Calculated properties

HfO₂:Al (Pca2₁, 12.5% cation-site substitution, 3.12% of O sites vacant for charge balance), single-domain (111) epitaxial film at 0% in-plane biaxial strain, single Hf₂₈Al₄O₆₂ SQS, 1 ∥ long axis, 3 ∥ polarization defined relative to the fluorite phase
functional: r²SCAN+rVV10
remark: not checked against measurements; a more distorted form of the stress-free polar phase is lower
C44: 86 GPa
C55: 52 GPa
C66: 103 GPa

ZrO₂:(Lu,Nb) in the polar Pca2₁ phase, on 3.12% and 3.12% of cation sites respectively, fully relaxed, one Zr₃₀LuNbO₆₄ special quasirandom structure (SQS), single-domain, x_1 along the long axis and x_3 along P, with P referenced to fluorite
functional: r²SCAN+rVV10
remark: not checked against measurements
C44: 87 GPa
C55: 89 GPa
C66: 125 GPa

ZrO₂:(La,Nb) in the polar Pca2₁ phase, on 6.25% and 6.25% of cation sites respectively, single-domain (001) epitaxial film at -2% in-plane biaxial strain, single Zr₂₈La₂Nb₂O₆₄ SQS, 1 ∥ long axis, 3 ∥ polarization defined relative to the fluorite phase
functional: r²SCAN+rVV10
remark: not checked against measurements
C44: 84 GPa
C55: 90 GPa
C66: 133 GPa

polar orthorhombic (Pca21) HfO₂ with La on 3.12% of the cation sites and F on 1.56% of the anion sites, fully relaxed, one Hf₃₁LaO₆₃F special quasirandom structure (SQS), single-domain, x_1 along the long axis and x_3 along P, with P referenced to fluorite
functional: HSE06 hybrid DFT
remark: not checked against measurements
C44: 96 GPa
C55: 88 GPa
C66: 130 GPa

polar orthorhombic (Pca21) Hf0.5Zr0.5O2 with N on 6.25% of the anion sites and compensating vacancies on 3.12% of the O sites, stress-free, one quasi-random Hf16Zr16O58N4 cell, single domain, axis 1 the long one and 3 along the polarization as counted from fluorite
functional: DFT-LDA
remark: not checked against measurements; the polar phase is strongly distorted
C44: 69 GPa
C55: 75 GPa
C66: 102 GPa

Hf₀.₅Zr₀.₅O₂:(Y,Ta) in the polar Pca2₁ phase, on 6.25% and 6.25% of cation sites respectively, single-domain (001) epitaxial film at +2% in-plane biaxial strain, single Hf₁₄Zr₁₄Y₂Ta₂O₆₄ SQS, 1 ∥ long axis, 3 ∥ polarization defined relative to the fluorite phase
functional: r²SCAN+rVV10
remark: not checked against measurements
C44: 84 GPa
C55: 69 GPa
C66: 104 GPa

Pca2₁ ZrO₂ with 9.38% Ge on the cation sites, fully relaxed, one Zr₂₉Ge₃O₆₄ special quasirandom structure (SQS), single-domain, x_1 along the long axis and x_3 along P, with P referenced to fluorite
functional: DFT-LDA
remark: not checked against measurements
C44: 69 GPa
C55: 56 GPa
C66: 100 GPa

polar orthorhombic (Pca21) Hf0.5Zr0.5O2, (111) film at +1% biaxial strain, one quasi-random Hf16Zr16O64 cell, single domain, axis 1 the long one and 3 along the polarization as counted from fluorite
functional: r2SCAN meta-GGA
remark: not checked against measurements
C44: 89 GPa
C55: 80 GPa
C66: 121 GPa

HfO₂:Bi (Pca2₁, 6.25% cation-site substitution, 1.56% of O sites vacant for charge balance), fully relaxed, one Hf₃₀Bi₂O₆₃ special quasirandom structure (SQS), single-domain, x_1 along the long axis and x_3 along P, with P referenced to fluorite
functional: DFT (PBEsol)
remark: not checked against measurements
C44: 85 GPa
C55: 81 GPa
C66: 116 GPa

polar orthorhombic (Pca21) HfO2 with Ce on 12.5% of the cation sites, with the dopants filling adjacent cation planes in turn, normal to the polar phase's b axis, stress-free, Hf28Ce4O64 cell, single domain, axis 1 the long one and 3 along the polarization as counted from fluorite
functional: r2SCAN meta-GGA
remark: not checked against measurements
C44: 87 GPa
C55: 82 GPa
C66: 118 GPa

polar orthorhombic (Pca21) HfO2 with C on 6.25% of the cation sites, stress-free, one quasi-random Hf30C2O64 cell, single domain, axis 1 the long one and 3 along the polarization as counted from fluorite
functional: DFT-LDA
remark: not checked against measurements
C44: 81 GPa
C55: 84 GPa
C66: 117 GPa

Hf₀.₅Zr₀.₅O₂:Al (Pca2₁, 6.25% cation-site substitution, 1.56% of O sites vacant for charge balance), fully relaxed, one Hf₁₅Zr₁₅Al₂O₆₃ special quasirandom structure (SQS), single-domain, x_1 along the long axis and x_3 along P, with P referenced to fluorite
functional: DFT-LDA
remark: not checked against measurements
C44: 70 GPa
C55: 63 GPa
C66: 109 GPa

Pca2₁ ZrO₂, (001) layer strained biaxially by +2%, no domain walls, long axis as 1 and polarization direction as 3, fluorite taken as the nonpolar reference
functional: DFT (PBEsol)
remark: not checked against measurements
C44: 78 GPa
C55: 67 GPa
C66: 98 GPa

ferroelectric orthorhombic (Pca2_1) ZrO₂ with 3.12% uncompensated oxygen vacancies (per O site), (111) thin film biaxially strained by 0%, Zr₃₂O₆₂ simulation cell, single-domain state, x_1 along the long axis, x_3 along P measured from fluorite
functional: DFT (PBEsol)
remark: not checked against measurements
C44: 81 GPa
C55: 86 GPa
C66: 122 GPa

polar orthorhombic (Pca21) ZrO₂ with La on 3.12% of the cation sites and F on 1.56% of the anion sites, fully relaxed, one Zr₃₁LaO₆₃F special quasirandom structure (SQS), single-domain, x_1 along the long axis and x_3 along P, with P referenced to fluorite
functional: HSE06 hybrid DFT
remark: not checked against measurements
C44: 87 GPa
C55: 77 GPa
C66: 115 GPa

polar orthorhombic (Pca21) HfO2 with Sn on 6.25% of the cation sites and uncompensated vacancies on 3.12% of the O sites, stress-free, one quasi-random Hf30Sn2O62 cell, single domain, axis 1 the long one and 3 along the polarization as counted from fluorite
functional: DFT-LDA
remark: not checked against measurements
C44: 87 GPa
C55: 93 GPa
C66: 118 GPa